Computed values

Compound & Symmetry & Method & Remark & Result \\
\hline
Sr2ZnSbP & Cmc2_1, No. 36 & r²SCAN with spin–orbit coupling & The undoped crystal's own electrons and holes change the coefficient by 10 μV/K or more up to 10¹⁸ per cm³ at 600 K and up to 10¹⁹ at 900 K, and the second set's often at heavier doping and lower temperature too. Those values hang on the gap, and on giving electrons and holes the same relaxation time. r2SCAN usually makes a gap too narrow. HSE06 gives these bands a gap of 0.62 eV & Seebeck coefficient S (undoped, DOS scattering, 300 K) 567 μV K⁻¹; Seebeck coefficient S (undoped, DOS scattering, 600 K) 294 μV K⁻¹; Seebeck coefficient S (undoped, DOS scattering, 900 K) 196 μV K⁻¹ \\
Y3InC & Pm-3m & r²SCAN with spin–orbit coupling & The undoped crystal's own electrons and holes change the coefficient by 10 μV/K or more up to 10²⁰ per cm³ at 300 K, up to 10²⁰ at 600 K and up to 10²¹ at 900 K, and the second set's often at heavier doping and lower temperature too. Those values, of which some even have their sign reversed, hang on the overlap, and on giving electrons and holes the same relaxation time. r2SCAN can close a real gap. HSE06 gives these bands no gap & Seebeck coefficient S (undoped, DOS scattering, 300 K) 14 μV K⁻¹; Seebeck coefficient S (undoped, DOS scattering, 600 K) 2 μV K⁻¹; Seebeck coefficient S (undoped, DOS scattering, 900 K) -13 μV K⁻¹ \\
AgInGeSe4 & I-4, No. 82 & r²SCAN with spin–orbit coupling & - & Seebeck coefficient S (undoped, DOS scattering, 900 K) -682 μV K⁻¹ \\
PbS3 & P2_1/m, No. 11 & HSE06 with spin–orbit coupling & - & Seebeck coefficient S (undoped, DOS scattering, 300 K) -86 μV K⁻¹; Seebeck coefficient S (undoped, DOS scattering, 600 K) 18 μV K⁻¹; Seebeck coefficient S (undoped, DOS scattering, 900 K) 37 μV K⁻¹ \\